Computed values

With DFT-PBEsol, we obtain for Co3CuGa2Ti2 in P4_2/mcm, #132 a total magnetic moment per atom of 0.23 μB/atom.